Simulation summary

one adsorbed Ti atom on an Nb(100) substrate; r²SCAN+rVV10 (remark: functionals disagree on its spin); d(ad–Nb), shortest, most stable site: 2.67 angstrom; perpendicular height over the clean surface's highest atom, in the most favorable site: 1.63 angstrom; Bader charge q in the most favorable site: 0.26 e; absolute Hirshfeld spin moment of the adatom at its most stable site: 1.23 μB